{"compound": "YScIn2N4", "space_group": "I4/mmm", "system": "+4.5% shear deformation between [001] and [100]", "method": "PBE", "mean distance to the nearest neighbour [Å]": 2.324, "shortest distance from Sc to its first shell of neighbours [Å]": 2.268, "longest distance from Sc to its first shell of neighbours [Å]": 2.364}
{"compound": "PbSiO3", "space_group": "Pm-3m", "system": "+1.6% biaxial strain in the (111) plane", "method": "PBE+D3(BJ)", "mean electronic relative permittivity": 5.922, "long-wavelength refractive index (mean over directions)": 2.433, "birefringence (extraordinary less ordinary index)": 0.002, "experimental value": "unstrained PbSiO3 (alamosite, P2/c): size of the birefringence 0.021 (single crystal, at 589 nm); unstrained PbSiO3 (monoclinic): refractive index 1.961 (at 589 nm, anisotropic crystal)"}